Within SevenNet-0 (machine-learned potential), elemental gallium-I (-1% biaxial strain in the (100) plane) (remark: doubtful: it relaxed to a cell whose proportions differ from the given one's by over 8%) is found to have an energy relative to the unstrained cell of 0.324 meV/atom and a mean in-plane stress, positive in tension of -0.260 GPa.